Simulation summary

rVV10 gives WTa2S5Te [Cm] a ΔH$_{f}$ of -0.90 eV/atom.
DFT (LDA) predicts that Sc$_{3}$Ru$_{2}$Ni [P4/mmm, no. 123] has a ΔH$_{f}$ of -0.58 eV/atom.
SOGGA gives ZnCd3SeS2Te [Cm] (remark: doubtful: it includes the strain energy of another functional's geometry) a ΔH$_{f}$ of -0.47 eV/atom.
DFT-PBEsol gives C$_{2}$SiGe$_{3}$ [Cm, no. 8] a ΔH$_{f}$ of 0.41 eV/atom.